{"formula": "hexagonal HfPd₂Si", "sg": "P6₃/mmc, #194", "case": "on the lattice of HfPd2Al", "xc": "DFT-PBEsol", "resistivity from phonons at 300 K (in the basal plane) [μΩ cm]": 32.34, "resistivity from phonons at 300 K (along c) [μΩ cm]": 113.6, "electron-phonon coupling constant λ": 0.691, "electrons' mean free path at 300 K [nm]": 4.629}
{"formula": "Ti2ZnNi3Al2", "sg": "P-4m2", "xc": "DFT (r2SCAN)", "resistivity from phonons at 300 K (in the basal plane) [μΩ cm]": 53.51, "resistivity from phonons at 300 K (along c) [μΩ cm]": 52.70, "electron-phonon coupling constant λ": 0.593, "electrons' mean free path at 300 K [nm]": 2.788}
{"formula": "tetragonal PdPt₅", "sg": "P4/mmm, #123", "xc": "DFT (r2SCAN)", "resistivity from phonons at 300 K (in the basal plane) [μΩ cm]": 11.60, "resistivity from phonons at 300 K (along c) [μΩ cm]": 12.82, "electron-phonon coupling constant λ": 0.578, "electrons' mean free path at 300 K [nm]": 5.207}
{"formula": "tetragonal AuCuV₂", "sg": "P4/mmm, #123", "xc": "DFT (r2SCAN)", "resistivity from phonons at 300 K (in the basal plane) [μΩ cm]": 22.37, "resistivity from phonons at 300 K (along c) [μΩ cm]": 31.95, "electron-phonon coupling constant λ": 0.501, "electrons' mean free path at 300 K [nm]": 3.811}
{"formula": "rhombohedral CaSe₂Y", "sg": "R-3m, #166", "xc": "DFT (r2SCAN)", "resistivity from phonons at 300 K (in the basal plane) [μΩ cm]": 25.44, "resistivity from phonons at 300 K (along c) [μΩ cm]": 36.40, "electron-phonon coupling constant λ": 0.362, "electrons' mean free path at 300 K [nm]": 6.681}
{"formula": "tetragonal GeLaPRu₂", "sg": "I4mm, #107", "case": "on the lattice of SrRu2GeP", "xc": "DFT (r2SCAN)", "resistivity from phonons at 300 K (in the basal plane) [μΩ cm]": 49.73, "resistivity from phonons at 300 K (along c) [μΩ cm]": 17.96, "electron-phonon coupling constant λ": 0.358, "electrons' mean free path at 300 K [nm]": 6.222}
{"formula": "hexagonal Ag₃Cd₂Sr", "sg": "P6/mmm, #191", "xc": "DFT (r2SCAN)", "resistivity from phonons at 300 K (in the basal plane) [μΩ cm]": 14.81, "resistivity from phonons at 300 K (along c) [μΩ cm]": 6.624, "electron-phonon coupling constant λ": 0.342, "electrons' mean free path at 300 K [nm]": 13.27}
{"formula": "trigonal C₂In₂V₃Zr", "sg": "P3m1, #156", "xc": "DFT (r2SCAN)", "resistivity from phonons at 300 K (in the basal plane) [μΩ cm]": 58.53, "resistivity from phonons at 300 K (along c) [μΩ cm]": 195.6, "electron-phonon coupling constant λ": 0.491, "electrons' mean free path at 300 K [nm]": 3.134}